Calculated properties

formula & symmetry & case & theory & remark & computed minimum vertical band gap [eV] & lab value \\
\hline
zinc-blende GaN & F-43m & +0.8% uniaxial strain along [110] & r2SCAN & - & 2.067 & unstrained GaN (zincblende, F-43m): band gap 3.3 eV (0 K, direct) \\
C7H7IN2S & P-1 & pressurized to 2 GPa & r²SCAN+D3(BJ) & - & 3.173 & - \\
Cd4Zn2Se5Te & P3m1 & - & HSE06 & - & 0.768 & - \\
ScHTeSe & Cmc2_1 & - & rev-vdW-DF2 & doubtful: the gap is so narrow that the bands may be crossed or inverted & 0.596 & - \\
Sr2Sc2O5 & P4/mmm & -2% uniaxial strain along [100] & SCAN+rVV10 & - & 2.395 & - \\
Si2H7NS & Cc & - & HSE06 & - & 4.007 & - \\
Zn6MgS6Se & R3m & pressurized to 1.5 GPa & r2SCAN & - & 2.276 & - \\
C16H22Br6F2N2Si & P-1 & - & HSE06+D3 & - & 3.641 & - \\